Calculated properties

formula & symmetry & method & remark & E$_{mix}$ (ref. Pb$_{2}$SnSSe$_{2}$ and Ge$_{2}$SnSSe$_{2}$, both I4mm) [meV per atom] \\
\hline
Pb3GeSn2S2Se4 & Amm2 & GGA-PBEsol & doubtful: the cell and its end members may not have kept one structure & 6.969 \\